First-principles data

Within r²SCAN+rVV10, CuInAsO5 in P42/m, No. 84 is found to have a largest atomic moment of 0.63 μB, a magnetisation of 0.00 T and a lead of parallel spins over the best other order of -27 meV per magnetic atom.